Simulation summary

r2SCAN+rVV10 predicts that Im-3m Li(110) on Fm-3m PtIn2(111) has a work of separation of 1.94 J/m², a shortest distance across of 2.56 Å and a contact potential of -1.08 eV.

r2SCAN+rVV10 predicts that hexagonal TiB₂(101̄2) deposited on orthorhombic Zr₃AlN(021) has a work of separation of 4.67 J/m², a shortest distance across of 2.19 Å and a contact potential of 1.08 eV.

r2SCAN gives the Ag/InGaAs₂(001) metal-semiconductor junction an interface energy of 0.794 J/m².

r2SCAN+rVV10 with HSE06 band edges predicts that trigonal SnSe₂(0001)/orthorhombic Ag₂SeO₄(001) has a valence offset (film less substrate) of -0.0280 eV and a conduction offset (film less substrate) of -0.794 eV.

r2SCAN predicts that a film of CaCd on amorphous ZrO₂ (remark: a learned potential made the glass) has a work function of the parted electrode of 2.88 eV and a unrelaxed work of separation of 2.71 J/m².

r2SCAN+rVV10 predicts that Fd-3m PrPt2(111) on P63/mmc InSe(0001) (remark: this method failed a lab check: work of separation) has a work of separation of 1.48 J/m².

r2SCAN+rVV10 with HSE06 band edges predicts that tetragonal CdGeAs₂(110)/cubic NaF(100) has a valence offset (film less substrate) of 4.33 eV and a conduction offset (film less substrate) of -4.06 eV.

r2SCAN+rVV10 gives monoclinic Li₃TaO₄(001) deposited on hexagonal MoTe₂(0001) a work of separation of 0.377 J/m², a shortest distance across of 3.15 Å and an interface dipole of 0.319 eV.